Calculated properties

| Formula | Symmetry | System | Functional | Computed band gap [eV] | measured |
|---|---|---|---|---|---|
| PtSi2 | Pnnm | on the lattice of PtGe2 | DFT-LDA | 0.0 | - |
| Mg2Zn3SSe4 | R3m | - | HSE06 hybrid DFT | 2.7 | - |
| triclinic In1 P1 S2 Se2 | P1 | - | DFT-LDA | 1.7 | - |
| tetragonal Bi4 Cu1 Pd3 Sr2 | P-4m2 | -2.4% uniaxial strain along [100], other dimensions held | HISS | 0.0 | - |
| rhombohedral Co2 Cu3 Mo3 | R32 | - | r2SCAN meta-GGA | 0.0 | - |
| orthorhombic La4 O8 Pd1 | Cmmm | - | GW (G₀W₀@r²SCAN) | 3.1 | - |
| monoclinic O4 Pt1 Si2 | P21/c | -1% uniaxial strain along [100] | r²SCAN+rVV10 | 1.0 | - |
| tetragonal Co4 Fe3 Si1 | I4/mmm | - | r2SCAN meta-GGA | 0.0 | - |
| tetragonal Cd2 Ga1 Li1 S4 | I-4 | - | HSE06 hybrid DFT | 3.0 | - |
| tetragonal Ag3 As1 S4 | I-42m | - | HSE06 hybrid DFT | 1.6 | - |
| CuAu-ordered CuGaS2 | - | - | HSE06 hybrid DFT | 1.8 | CuGaS2 (chalcopyrite, I-42d): band gap 2.43 eV (300 K) |
| monoclinic ordered Bi2S0.5Te2.5 | Cm | +0.75% shear strain between [010] and [001] | HSEsol | 0.8 | - |
| monoclinic Al2 As1 Ga2 N2 P1 | Cm | - | TPSS | 0.0 | - |
| trigonal La2 Lu1 O9 Y3 | P3m1 | -2.4% uniaxial strain along [0001] | HSE06@PBE | 5.7 | - |
| cubic Co1 Ge1 Ta1 | F-43m | - | HLE17 | 1.0 | - |
| chalcopyrite ZnGeAs2 | I-42d | - | vdW-DF | 0.2 | band gap 1.15 eV (chalcopyrite, 300 K) |
| triclinic C18H4F4N4O4 | P-1 | - | HSE06+D3 | 2.7 | - |
| rhombohedral ordered Mg0.2Cd0.8S0.8Te0.2 | R3m | +1.2% uniaxial strain along [0001] | r2SCAN meta-GGA | 0.4 | - |
| monoclinic Au1 Cu1 Rb2 Se2 | C2/m | - | HSE06 hybrid DFT | 2.3 | - |
| monoclinic ordered Hf0.5Zr0.5SnSeTe3 | Pm | - | HSE06 hybrid DFT | 0.0 | - |
| orthorhombic Fe1 Ir1 Nb1 Ni1 | Pmmm | spins 120° spiral | DFT (PBEsol) | 0.0 | - |
| orthorhombic Ni1 Si1 | Pmmn | +5.4% shear strain between [010] and [100] | DFT-LDA | 0.0 | unstrained Ni1 Si1 (Pnma): band gap 0 eV (metallic, no gap) |
| orthorhombic Co1 Ni1 Si2 | Pmc21 | +1% biaxial strain in the (001) plane | r2SCAN meta-GGA | 0.0 | - |
| orthorhombic Ag1 Ba1 Lu1 S3 | Cmcm | +1% biaxial strain in the (001) plane | r²SCAN+D4 | 2.0 | - |
| monoclinic ordered Cs2Cd0.5Zn0.5Ge | C2/m | -3% biaxial strain in the (001) plane | HSE06 hybrid DFT | 0.9 | - |
| rhombohedral ordered Mg0.25Cd0.25Zn0.5S | R3m | +1.5% biaxial strain in the (0001) plane | LAK | 2.6 | - |
| cubic Cr5 O12 Y3 | Ia-3d | - | DFT (PBEsol) | 0.0 | - |
| monoclinic Al3 B1 N1 P3 | Cm | -1% biaxial strain in the (010) plane | HSE06 hybrid DFT | 1.1 | - |
| cubic Cu1 Ga1 Ni1 Ti1 | F-43m | - | HSE06 hybrid DFT | 0.0 | - |
| tetragonal Ca1 Mn1 Sb2 | P4/nmm | +1.5% biaxial strain in the (001) plane | r2SCAN meta-GGA | 0.0 | - |
| RbNCO | R3m | on the lattice of KNCO | DD-RSH-CAM | 8.8 | - |
| ferruccite (NaBF4) | - | +2.4% uniaxial strain along [001], other dimensions held | GLLB-SC | 14.4 | - |